Crystal & Symmetry & Theory & Remark & Energy of mixing from CaF2 and PbF2 in the Fm-3m structure [meV/atom] \\
\hline
tetragonal CaPbF4 & P4/mmm & rSCAN & doubtful: it includes the strain energy of another functional's geometry & 20.25 \\